monolayer of MoS2, then modified (S replaced by 2 O: 2.9 per nm²), recoil ejection of MoO from the surface, kick along the outward normal to the group MoO as a whole, which has 1 Mo-S and 3 Mo-O bonds to the surface and whose Mo lies 1.53 Å below the highest atom, 1.40 nm² cell at 0 K; DFT-r2SCAN; d(Mo–S) for the bond to the surface before the kick: 2.73 angstrom; pre-kick mean Mo-O bond length to the surface: 1.96 angstrom; length of the group's internal Mo-O bond before the kick: 1.69 angstrom; Q_Bader(group) before recoil: 1.47 e; Bader partial charge on the recoil molybdenum atom before it is kicked: 2.11 e; pre-recoil average Bader net charge of the oxygen atoms bonded to it: -1.08 e